Computed values

HSE06 gives S at the C position next to a Si monovacancy in 4H-silicon carbide (4H polytype, charge 0, spin 1, on the hexagonal site of C and the hexagonal site of Si, about Cs symmetry, nucleus: C with 3 Si at 1.83 Å, with the most spin, mean of 2 alike) a smallest-magnitude principal value of the ¹³C hyperfine tensor of 30.8 MHz, an A(¹³C) principal value (second largest in magnitude) of 31.5 MHz, a principal ¹³C hyperfine coupling constant of largest magnitude of 106 MHz and a core contribution to A_iso(¹³C) of -28.5 MHz.
HSE06 predicts that substitutional Ga in cubic carbon [Fd-3m] (charge +1, spin 1, about C3v symmetry, nucleus: C with 4 C at 1.49 to 1.56 Å, 1.49 Å from the atom with the most spin, mean of 3 alike) (remark: probably depends on the cell's size) has a smallest-magnitude principal value of the ¹³C hyperfine tensor of -2.81 MHz, an A(¹³C) principal value (second largest in magnitude) of -6.34 MHz, a principal ¹³C hyperfine coupling constant of largest magnitude of -6.40 MHz and a core contribution to A_iso(¹³C) of -0.67 MHz.